r²SCAN predicts that a neutral Si-site vacancy (V_Si) (site 4 of 4) in SnSi2 [P2/m] (Si-rich limit, 24-atom supercell) (remark: doubtful) has an E_form of 1.54 eV. rigid-ion Morse (force field) gives CaZrSiGeO7 [P1] a cell volume per atom of 13.1 A^3/atom.